First-principles data

According to PET-OMat-S (machine-learned potential), L12 PbPt3 has a shear modulus (Hill average) of 40.28 GPa, a Young's modulus (Hill average) of 112.2 GPa, an elastic constant C11 of 216.1 GPa, an elastic constant C12 of 151.5 GPa, an elastic constant C44 of 46.73 GPa and a Poisson's ratio (Hill average) of 0.392.
At the PET-OMat-S (machine-learned potential) level, Al2CoNi (space group Pm) shows a shear modulus (Hill average) of 56.74 GPa, a Young's modulus (Hill average) of 150.5 GPa, a Poisson's ratio (Hill average) of 0.326, a longitudinal speed of sound in a polycrystal of 6.180 km/s, a transverse speed of sound in a polycrystal of 3.139 km/s and an elastic Debye temperature of 452.9 K.
At the MACE-MPA-0 (machine-learned potential) level, Ta2VCN2 (space group Pm) shows a shear modulus (Hill average) of 67.80 GPa, a Young's modulus (Hill average) of 184.1 GPa, a Poisson's ratio (Hill average) of 0.357, a longitudinal speed of sound in a polycrystal of 5.151 km/s, a transverse speed of sound in a polycrystal of 2.427 km/s and an elastic Debye temperature of 366.9 K.
According to SevenNet-0 (machine-learned potential), sodium metaborate (space group P2_1/c) has a shear modulus (Hill average) of 19.14 GPa, a Young's modulus (Hill average) of 49.95 GPa, a Poisson's ratio (Hill average) of 0.305, a longitudinal speed of sound in a polycrystal of 5.817 km/s, a transverse speed of sound in a polycrystal of 3.082 km/s and an elastic Debye temperature of 430.1 K.
According to PET-MAD-S 1.6 (machine-learned potential), Al2GaSb3 (space group I-4m2) has a shear modulus (Hill average) of 26.74 GPa, a Young's modulus (Hill average) of 68.15 GPa, an elastic constant C11 of 91.59 GPa, an elastic constant C12 of 20.78 GPa, an elastic constant C13 of 38.54 GPa and an elastic constant C33 of 74.14 GPa.
At the rigid-ion Morse (force field) level, O6SnSr2Zr (space group Pmm2) (remark: doubtful) shows a shear modulus (Hill average) of 97.43 GPa, a Young's modulus (Hill average) of 245.0 GPa, a Poisson's ratio (Hill average) of 0.257, a longitudinal speed of sound in a polycrystal of 7.217 km/s, a transverse speed of sound in a polycrystal of 4.125 km/s and an elastic Debye temperature of 566.8 K.
At the PET-OMAD-S (machine-learned potential) level, BGaN2 (space group P3m1) shows a shear modulus (Hill average) of 128.5 GPa, a Young's modulus (Hill average) of 327.3 GPa, an elastic constant C11 of 377.4 GPa, an elastic constant C12 of 170.8 GPa, an elastic constant C13 of 116.3 GPa and an elastic constant C33 of 644.0 GPa.
At the SevenNet-0 (machine-learned potential) level, anti-Ruddlesden-Popper OP2Sr4 shows a shear modulus (Hill average) of 26.30 GPa, a Young's modulus (Hill average) of 67.20 GPa, an elastic constant C11 of 83.99 GPa, an elastic constant C12 of 28.16 GPa, an elastic constant C13 of 33.16 GPa and an elastic constant C33 of 98.70 GPa.